- GaBAs2 (P3m1), V_As⁰ center (next to 1 B and 3 Ga), 36 atoms per supercell: LDA (remark: doubtful) net spin moment of the cell 0.250 μB, largest spin moment on one atom 0.229 μB
- τ-boride Co20Al3B6, Se_B center, 1 out of 6: r2SCAN (remark: doubtful) net spin moment of the cell 23.92 μB
- cubic hafnium pyrovanadate (Pa-3), Zr_V center, 1 out of 8: r2SCAN+rVV10 net spin moment of the cell 1 μB, largest spin moment on one atom 0.137 μB
- Mg2HgZnS4 (P3m1), neutral F interstitial, 32-atom cell: AK13 (remark: doubtful: the moment doesn't fit the electron count, so bands are partly filled on this k-mesh) net spin moment of the cell 0.558 μB, largest spin moment on one atom 0.084 μB
- BSiPN4 (R3), neutral B vacancy, 56-atom cell: HLE17 net spin moment of the cell 2.991 μB, largest spin moment on one atom 0.580 μB
- BaTeO4 (P21/c), P substituting for O (site 2 of 4), 1 in 32: r2SCAN net spin moment of the cell 1 μB, largest spin moment on one atom 0.547 μB
- MgTa3Fe8 (Cm), V_Fe⁰ center (site 2 of 4), 36 atoms per supercell: HSE06 net spin moment of the cell 48.66 μB, largest spin moment on one atom 2.912 μB
- HfSiC2 (P63mc), Sb_Si center (site 2 of 2), 1 out of 12: PBEsol (remark: doubtful) net spin moment of the cell 0.123 μB, largest spin moment on one atom 0.010 μB
- Ba3SrNb2O9 (P-3m1), Sn substituting for Nb, 1 in 4: PBEsol+SOC net spin moment of the cell 0.994 μB, largest spin moment on one atom 0.250 μB, largest orbital moment on one atom, in size 0.006 μB
- CdAt3 (C2), V_At⁰ center (site 1 of 4), 32 atoms per supercell: r2SCAN net spin moment of the cell 1 μB, largest spin moment on one atom 0.146 μB
- ordered Sc0.5Al0.5N (Pm), V_Al⁰ center (site 1 of 4), 32 atoms per supercell: OFR2 (remark: doubtful: the moment doesn't fit the electron count, so bands are partly filled on this k-mesh) net spin moment of the cell 2.053 μB, largest spin moment on one atom 0.482 μB
- Rb2NaCrCl6 (Fm-3m), Zn_Cr center, 1 out of 4: r2SCAN net spin moment of the cell 8.019 μB, largest spin moment on one atom 2.735 μB